Calculations on Ba$_{2}$MgF$_{6}$ in I4/mmm with DFT (PBEsol) yield a cell volume per atom of 15 Å³/atom.